Crystal, Space group, System, Functional, Remark, Result
TiMnIrGe, F-43m, "(110) surface, ending in TiMnIrGe over TiMnIrGe", r²SCAN, -, isotropic part of the surface stress tensor (positive for tension) 3.7 N/m
LaBiOSe2, P4/nmm, "Se vacancy, site 2c at 0.25 0.25 0.81", r²SCAN+rVV10 with HSE06 band edges, "further charges may be stable; By its imaginary polar vibration the perfect crystal would distort at 0 K, and these numbers are for the undistorted form", double donor level (+2/+1) above E_v 1.01 eV; double donor level (+2/+1) below E_c 0.00 eV; donor level (+1/0) above E_v 1.01 eV; donor level (+1/0) below E_c 0.00 eV
silicon diselenide, I4̄2d, "Si-site B (BSi), in the growth limit that most favours this defect", r²SCAN+rVV10 with HSE06 band edges, further charges may be stable, formation energy (E_F = E_g/2) 0.11 eV
Mg2(BO3)F, Pnma, interstitial F, r²SCAN with HSE06 band edges, further charges may be stable, acceptor level (0/−1) above E_v 2.53 eV; acceptor level (0/−1) below E_c 4.01 eV
β-gallium oxide, C2/m, O interstitial (Oᵢ), DD-RSH-CAM, -, acceptor level (0/−1) above E_v 4.56 eV; acceptor level (0/−1) below E_c 1.16 eV; double acceptor level (−1/−2) above E_v 4.60 eV; double acceptor level (−1/−2) below E_c 1.13 eV
SrMn₂(PO₄)₂(1 0 0) surface, P1̄, "terminated by SrMn over O, O, O, O and MnPO₃, from the bulk band edges", r²SCAN+U, -, valence band maximum below the vacuum level 5.99 eV
zinc-blende Ge₀.₅Si₀.₅, -, Ge-site Y (YGe), r²SCAN with HSE06 band edges, -, PL band width W(300 K) for electron capture by the 0 state 0.25 eV
CuAu-I ordered In₀.₅Ga₀.₅As, P4̄m2, "Si-C pair (SiIn–CAs), ordered alloy", r²SCAN, C_As–Si_In(0) can rearrange into a lower defect, association energy (positive = bound) for C_As′ + Si_In• → (C_As–Si_In)× 0.35 eV